crystal  space group  experimental value  method  remark  result
orthorhombic Gd2TiO5  -  -  GGA-PBEsol  -  optical permittivity ε_opt 4.79; vibrational part of the static dielectric constant 12.2; RI 2.19; linear birefringence 0.043; sub-gap reflectivity R 0.139; electronic polarizability αe 14.5 Å³ per formula unit
YNbO2(TeO3)2  Cmce  -  HSE06  -  optical permittivity ε_opt 4.31; RI 2.08; linear birefringence 0.178; sub-gap reflectivity R 0.122; electronic polarizability αe 21.0 Å³ per formula unit
lithium yttrium borohydride  P-42m  -  r2SCAN and r2SCAN+rVV10  -  optical permittivity ε_opt 2.52; vibrational part of the static dielectric constant 1.51; RI 1.59; linear birefringence 0.073; sub-gap reflectivity R 0.052; electronic polarizability αe 16.7 Å³ per formula unit
Ni2Te3O8  C2/c  -  r2SCAN+U and PBEsol+U  -  optical permittivity ε_opt 4.63; vibrational part of the static dielectric constant 11.2; RI 2.15; linear birefringence 0.246; sub-gap reflectivity R 0.134; electronic polarizability αe 24.2 Å³ per formula unit
SrMnF6  R-3m  -  r2SCAN+U and HSE06  has imaginary modes  optical permittivity ε_opt 2.57; RI 1.60; linear birefringence 0.059; sub-gap reflectivity R 0.053; electronic polarizability αe 8.11 Å³ per formula unit; ωLO,max 711 cm^-1
Lu6Ge4O17  P2/c  -  HSE06  -  optical permittivity ε_opt 3.27; RI 1.81; linear birefringence 0.013; sub-gap reflectivity R 0.083; electronic polarizability αe 37.6 Å³ per formula unit
BaBi2O4  C2/m  -  HSE06  -  optical permittivity ε_opt 4.46; RI 2.11; linear birefringence 0.192; sub-gap reflectivity R 0.128; electronic polarizability αe 16.9 Å³ per formula unit
Cu2In2Te3S  C2  -  r2SCAN and r2SCAN+rVV10  -  optical permittivity ε_opt 11.3; vibrational part of the static dielectric constant 2.69; RI 3.37; linear birefringence 0.171; sub-gap reflectivity R 0.294; electronic polarizability αe 40.5 Å³ per formula unit
In3PS3  Pmn21  -  HSE06  -  optical permittivity ε_opt 6.02; RI 2.45; linear birefringence 0.040; sub-gap reflectivity R 0.177; electronic polarizability αe 27.4 Å³ per formula unit
Lu3ScO6  R-3  -  r²SCAN  -  optical permittivity ε_opt 3.94; vibrational part of the static dielectric constant 8.62; RI 1.98; linear birefringence 0.019; sub-gap reflectivity R 0.109; electronic polarizability αe 15.8 Å³ per formula unit
CoF3  I4/mcm  CoF3 (R-3c): refractive index = 1.726 (at 589 nm, along c)  r2SCAN+U and HSE06  has imaginary modes  optical permittivity ε_opt 2.73; RI 1.65; linear birefringence 0.032; sub-gap reflectivity R 0.061; electronic polarizability αe 4.83 Å³ per formula unit; ωLO,max 706 cm^-1
Na2SrMg(PO4)2  C2/c  -  r²SCAN  -  optical permittivity ε_opt 2.62; vibrational part of the static dielectric constant 6.59; RI 1.62; linear birefringence 0.008; sub-gap reflectivity R 0.056; electronic polarizability αe 13.5 Å³ per formula unit